gaseous In(C5Me5), name: (pentamethylcyclopentadienyl)indium | G0W0@ωB97X-D3(BJ)//ωB97X-D3(BJ) (remark: not checked against measurements) | binding energy of occupied level 20 counted down from the HOMO, degenerate levels counted once: 26.6 eV
gaseous Zn(Me-amd)2, name: bis(N,N'-dimethylacetamidinato)zinc | G0W0@ωB97X-D3(BJ)//ωB97X-D3(BJ) (remark: not checked against measurements) | binding energy of occupied level 20 counted down from the HOMO, degenerate levels counted once: 20.9 eV | binding energy of occupied level 21 counted down from the HOMO, degenerate levels counted once: 22.6 eV | binding energy of occupied level 22 counted down from the HOMO, degenerate levels counted once: 23.4 eV | binding energy of occupied level 23 counted down from the HOMO, degenerate levels counted once: 26.1 eV | binding energy of occupied level 24 counted down from the HOMO, degenerate levels counted once: 28.6 eV